Q: What does DFT-PBEsol give for Sc₂TiMnSi₂ (space group #115)?
A: The lowest optical-branch frequency at the BZ center (negative for an imaginary mode) is 152.2 cm⁻¹.

Q: What does DFT-PBEsol give for IrCo₂ (space group #187) (remark: not the ground state)?
A: The lowest optical-branch frequency at the BZ center (negative for an imaginary mode) is 63.78 cm⁻¹.

Task: estimate the DFT-PBEsol result for LaY4Au5 (space group P4/mmm).
Answer: lowest optical-branch frequency at the BZ center (negative for an imaginary mode) 28.77 cm⁻¹

Task: estimate the MACE-MPA-0 (machine-learned potential) result for TaMoN₂ (space group #164).
Answer: lowest optical-branch frequency at the BZ center (negative for an imaginary mode) 116.3 cm⁻¹

Q: What does Stillinger-Weber (force field) give for CdZn₂SSe₂ (space group #119)?
A: The lowest optical-branch frequency at the BZ center (negative for an imaginary mode) is 95.72 cm⁻¹.

Task: estimate the DFT (r2SCAN) result for FeCo6Pd (space group P3m1).
Answer: lowest optical-branch frequency at the BZ center (negative for an imaginary mode) -75.07 cm⁻¹

Q: What does PET-OMat-S (machine-learned potential) give for LiMgCl₂Br (space group #11)?
A: The lowest optical-branch frequency at the BZ center (negative for an imaginary mode) is 45.37 cm⁻¹.

Task: estimate the DFT-PBEsol result for CsRbHOCl (space group #8).
Answer: lowest optical-branch frequency at the BZ center (negative for an imaginary mode) 37.39 cm⁻¹